DFT results

indium gallium oxide (amorphous, 1 In per 2 Ga), O atom (bonded to 1 In and 2 Ga; 2.84 Å from the defect) at interstitial H (charge -1; as a hydroxyl; nearest metals Ga at 2.4 Å, Ga at 2.5 Å, Ga at 2.5 Å, In at 2.9 Å and Ga at 3.2 Å) by r²SCAN (remark: not checked against measurements; a learned potential made the glass; metals trap two of the electrons, and in HSE06 such forms are almost never as stable as charge +1; without the cell's charged background, about 0.2 eV higher per unit of positive charge; with the core hole its sign may differ) => initial-state O 1s binding energy relative to the average for oxygen in the defect-free film 0.12 eV, O 1s binding energy shift in the initial-state approximation, relative to the same atom without the defect -0.16 eV
anatase (TiO<sub>2</sub>), Co at the Ti position (Co<sub>Ti</sub>), charge +2, spin 3/2, about C1 symmetry, nucleus: O with 1 Co at 1.85 Å and 2 Ti at 1.97 Å, 1.85 Å from the atom with the most spin by HSE06 (remark: a lower, rearranged state exists) => smallest-magnitude principal value of the ¹⁷O hyperfine tensor -2.89 MHz, ¹⁷O A-tensor eigenvalue of intermediate magnitude 3.06 MHz, ¹⁷O HFC principal value A<sub>ii</sub> (greatest in magnitude) -6.17 MHz, A<sub>iso</sub>^core(¹⁷O) 0.96 MHz
monoclinic HfO<sub>2</sub> (space group P2<sub>1</sub>/c), Ba at the Hf position adjacent to Ba at the Hf position (Ba<sub>Hf</sub>–Ba<sub>Hf</sub>), ground-state structure at each charge state q by HSE06 (remark: not checked against measurements) => change in defect formation energy at -1.5% volumetric strain under hydrostatic deformation, charge state -4, Fermi level at the VBM 436 meV, change in defect formation energy at +1.5% volumetric strain under hydrostatic deformation, charge state -4, Fermi level at the VBM -415 meV, formation enthalpy change of the defect in charge state -4 with -2% equibiaxial strain in the (001) plane, Fermi energy at the valence-band edge 1824 meV, formation enthalpy change of the defect in charge state -4 with +2% equibiaxial strain in the (001) plane, Fermi energy at the valence-band edge -1642 meV, ΔE^f (q = -4, E<sub>F</sub> = E<sub>v</sub>, σ ∥ [100], ε = -1%) 217 meV, ΔE^f (q = -4, E<sub>F</sub> = E<sub>v</sub>, σ ∥ [100], ε = +1%) -232 meV
amorphous SiO2 of ordinary density, built by bond switching, one HF molecule, at one cell's lowest site, centred 2.7 Å from the nearest atom of the undisturbed glass, closest contact H to O 1.76 Å by PBE0-D3(BJ) on r2SCAN+rVV10 geometries (remark: not checked against measurements; the glass is a bond-switching model) => solution energy (relative to the free gas, negative if bound) -0.42 eV
Ca_W in free-standing monolayer 2H-WSe<sub>2</sub> by HSE06 (remark: the spin is unsure; such sites, shapes and spins missed their lab check) => net spin magnetic moment (q = 0) 2 μB
substitutional S on one Sc site 2.6 Å below the Sc-terminated ScSi(010) surface, axes labelled so that c < a < b, relaxed S sits off its lattice site by r2SCAN+rVV10 on rescaled rev-vdW-DF2 geometries (remark: the same calculation in rev-vdW-DF2 missed its lab check on pure metals; run without spin, though it may be magnetic) => formation energy of substitutional S on the Sc site relative to H<sub>2</sub>S(g) − H<sub>2</sub>(g) and Sc(s) 2.40 eV, segregation energy ΔE<sub>seg</sub> referenced to a like site 4.8 Å beneath the surface (negative values favour this site) -0.06 eV
amorphous HfO<sub>2</sub> with one added Ti atom, net charge +1, Fermi energy at midgap, cell average over ground-state sites by r2SCAN+rVV10 on r2SCAN geometries (remark: not checked against measurements; a learned potential made the glass; an electronic state is unsure; the glass settled further in some cells; charge or spin leaves the guest in some cells) => E<sub>sol</sub> vs. bulk Ti -1.14 eV, E<sub>sol</sub> vs. isolated Ti atom -6.01 eV
indium gallium oxide (amorphous, 3 In per 1 Ga), H atom (of a hydroxyl; nearest O at 0.984 and 2.61 Å; its O has Ga at 1.95 Å (which has 6 O), In at 2.18 Å (6 O); H at 1.48 Å) at two interstitial H from a split H2 (charge 0; as one H on metal and a hydroxyl; the metals nearest to either H are In at 1.9 Å, In at 2.4 Å, Ga at 2.4 Å, In at 2.5 Å and In at 2.9 Å) by HSE06 on r2SCAN geometries (remark: such values missed their lab check, which had only other elements; a learned potential made the glass) => NQCC C_Q for ²H 0.242 MHz, EFG tensor asymmetry 0.11